HSE06 gives a Mo dopant on a Si site in sinoite (Si$_{2}$ON$_{2}$) a distance from the Mo atom to its nearest neighbour, O (charge -4) of 1.99 Å and a displacement of the Mo atom from the lattice site (charge -4) of 0.72 Å.